Simulation summary

In2AlP3 (C2/m), +2.25% biaxial strain in the (001) plane by r2SCAN → reflectivity at 589 nm 51.19 %, optical constant n at 589 nm 4.004, imaginary part of the refractive index at 589 nm 2.787, optical constant n at 193 nm 1.081, imaginary part of the refractive index at 193 nm 2.455
tetragonal intermetallic Hf2Ag5 (I4/mmm) by PBEsol → reflectivity at 589 nm 61.45 %, optical constant n at 589 nm 2.558, imaginary part of the refractive index at 589 nm 3.726, optical constant n at 193 nm 1.156, imaginary part of the refractive index at 193 nm 1.571
tetragonal barium strontium cobalt phosphide BaSrCo4P8 (P4/mmm), under biaxial strain of +1% in the (001) plane by r2SCAN → reflectivity at 589 nm 45.12 %, optical constant n at 589 nm 3.088, imaginary part of the refractive index at 589 nm 2.407, optical constant n at 193 nm 2.035, imaginary part of the refractive index at 193 nm 1.714
rhombohedral Sb2Te3 (R-3c) by PBEsol → reflectivity at 589 nm 68.95 %, optical constant n at 589 nm 3.599, imaginary part of the refractive index at 589 nm 5.022, optical constant n at 193 nm 1.011, imaginary part of the refractive index at 193 nm 1.690 [observed: Sb2Te3 (trigonal, R-3m): refractive index 9]